Simulation summary

The reaction O-H* + Ni(dmap)2 → O-Ni(dmap)* + Hdmap (first ligand exchange; dmap = 1-dimethylamino-2-propoxo) on silanol-terminated SiO2(101) in the α-cristobalite structure, α_OH = 4.9 OH/nm² (single silanols only) (surface supercell of 1.63 nm²) was studied in rev-vdW-DF2//r2SCAN+rVV10 (remark: r2SCAN+rVV10 missed its lab check on barriers; a lower path may exist; a spin crossing wasn't calculated), where its transition-state energy relative to the adsorbed state equals 1.00 eV, its transition-state energy relative to the separated reactants equals -0.65 eV, its E_b,rev referenced to the adsorbed products equals 0.14 eV and its overall reaction barrier, maximum energy rise from any state to a subsequent state, including product desorption equals 2.02 eV.
Within HSE06-D3(BJ)//r2SCAN+rVV10 with a ωB97M-V cluster correction, the reaction GeH3SiH3(g) → GeH2SiH3* + H* (dissociative adsorption) at two bonded surface atoms (bare Ge and bare Ge) on otherwise H-covered Ge(110) (1.36 nm² cell) (remark: r2SCAN+rVV10 missed its lab check on barriers) is found to have a transition-state energy relative to the adsorbed state of 0.84 eV, a transition-state energy relative to the separated reactants of 0.30 eV, an energy barrier of the reverse step of 2.27 eV and an overall kinetic barrier (largest cumulative energy climb between any state and a later one) of 0.84 eV.